First-principles data

crystal; space group; case; method; result
Nd-Ir compound Nd₅Ir₃; P4/ncc; -; r²SCAN; "shear modulus 23 GPa; Young's modulus 63 GPa"
Ba₂Y₃S₆ (barium yttrium sulfide); C2/m; -; r²SCAN+rVV10; net moment 0.0 μB per atom
ThNi₂Si₂ (thorium nickel silicide); I4/mmm; neutral point defect V_Ni; r²SCAN; change of the net moment by a vacancy 0.00 μB
Li₃PS₄ (lithium thiophosphate); I-42m; -; HSE06; computed least direct gap 4.04 eV